Calculated properties

r²SCAN predicts that BiMg₂O₆V (Cmcm) has a computed VBM–CBM gap of 3.73 eV.

HSE predicts that Cl₃FK₂Pt (Amm2) has a computed VBM–CBM gap of 3.32 eV.

HSE predicts that RbK3Pt2C4 (P-3m1) has a computed VBM–CBM gap of 1.61 eV.

r²SCAN gives Au₂Ge₂Sm (P4/nmm) (remark: 4f levels left out) a computed VBM–CBM gap of 0.00 eV.

DD-r2SCANH with spin-orbit coupling gives HfO₃Rb₂ (C2/m) a computed VBM–CBM gap of 6.36 eV.

HSE predicts that Bi₂SSe₂ (R3̄m) has a computed VBM–CBM gap of 0.81 eV.

r2SCANh gives AgLaO₂ (P6₃/mmc) a computed VBM–CBM gap of 4.06 eV.

r²SCAN gives Mn3Al4Si3N10 (C2) a computed VBM–CBM gap of 1.99 eV.